First-principles data

Q: What does SevenNet-l3i5 (machine-learned potential) give for carbon on the boron site (C_B) (next to 4 Ru) in tetragonal Ca2Ru3CoB4 [P-4m2] (sublattice concentration 1/16)?
A: The substitution energy is 0.78 eV.

Task: estimate the PBEsol result for gallium on the silicon site (Ga_Si) in tetragonal MgCu2SiS4 [I-42m] (sublattice concentration 1/4).
Answer: substitution energy 0.45 eV